Simulation summary

When a neutral Ni vacancy in V3Ni4Si4 in Immm (33-atom cell, from the pure elements) is calculated with DFT-HSE06 (remark: doubtful: it includes the strain energy of another functional's geometry), the defect formation energy is 1.63 eV.

When the neutral Ar interstitial (Ar_i) in tetragonal Ca-Au-Zn compound Ca4AuZn in P4/mmm, no. 123 (24-atom cell, μi = μi(pure element)) is calculated with PBEsol+D3(BJ) (remark: doubtful: it includes the strain energy of another functional's geometry), the defect formation energy is 2.06 eV.

We ran DFT-PBEsol on a neutral vacancy on the Ga sublattice (VGa) (5-fold site) in tetragonal Y-Cu-Ga compound YCu2Ga2 in P4/nmm, no. 129 (30-atom cell, μi = μi(pure element)) and found that its defect formation energy is 2.04 eV.

When a neutral native vanadium interstitial in orthorhombic vanadium palladium nickel germanide (VPd4Ni3Ge4) in Amm2, no. 38 (36-atom cell, μi = μi(pure element)) is calculated with DFT-r2SCAN (remark: doubtful), the defect formation energy is 1.95 eV.

We ran DFT-r2SCAN on a neutral Sb vacancy in B4PAsSb2 in I-42m (32-atom cell, from the pure elements) and found that its defect formation energy is 4.55 eV.

When a neutral Sn-on-Cl antisite (SnCl) in rhombohedral rubidium tin chloride (RbSnCl3) in R-3, no. 148 (30-atom cell, μi = μi(pure element)) is calculated with MACE-MPA-0+D3(BJ) (machine-learned potential), the defect formation energy is 4.43 eV.

When a neutral vacancy on the Si sublattice (v_Si) in tetragonal niobium vanadium silicide (Nb2VSi2) in P4/mbm, no. 127 (30-atom cell, μi = μi(pure element)) is calculated with DFT-r2SCAN, the defect formation energy is 2.65 eV.

We ran PET-OMat-S (machine-learned potential) on a neutral Pd vacancy (site 2 of 4) in Mn2Pd9Al in P4/mmm (48-atom cell, from the pure elements) and found that its defect formation energy is 1.46 eV.

When a neutral vacancy on the La sublattice (VLa) (next to 1 P and 5 Se) in tetragonal La5PSe4 in I4/mmm, no. 139 (30-atom cell, μi = μi(pure element)) is calculated with DFT-HSE06 (remark: doubtful: it includes the strain energy of another functional's geometry), the defect formation energy is 2.68 eV.

When a neutral native Rb interstitial (Rb_i) in tetragonal rubidium chloride (RbCl2) in I4/mmm, no. 139 (supercell of 30 atoms, under rubidium-rich conditions) is calculated with DFT-PBEsol, the defect formation energy is -1.51 eV.

When a neutral vacancy on the Ca sublattice (VCa) in scheelite-type CaSeO4 (24-atom cell, μi = μi(pure element)) is calculated with SevenNet-0 (machine-learned potential), the defect formation energy is 10.41 eV.

We ran DFT-PBEsol on a neutral vacancy on the Si sublattice (VSi) (site 4 of 5) in monoclinic Zr2Ti6Si7Ge in Cm, no. 8 (32-atom cell, μi = μi(pure element)) and found that its defect formation energy is 3.03 eV.

When a neutral vacancy on the As sublattice (VAs) (site 1 of 3) in tetragonal gallium aluminum arsenide (Ga4AlAs5) in I-4m2, no. 119 (50-atom cell, μi = μi(pure element)) is calculated with PET-OMat-S (machine-learned potential), the defect formation energy is 3.28 eV.

When a neutral vacancy on the O sublattice (VO) (site 2 of 4) in orthorhombic lanthanum titanium aluminum oxide (La3TiAl2O9) in Cmmm, no. 65 (30-atom cell, μi = μi(pure element)) is calculated with MACE-MPA-0 (machine-learned potential), the defect formation energy is 6.66 eV.

When a neutral Se interstitial in Be2CdZn2Se5 in R3m (40-atom cell, from the pure elements) is calculated with DFT-PBEsol, the defect formation energy is 1.78 eV.

When a neutral vacancy on the H sublattice (VH) (site 1 of 2) in tetragonal Rb2SiH5F in I4mm, no. 107 (36-atom cell, μi = μi(pure element)) is calculated with SOGGA, the defect formation energy is 1.49 eV.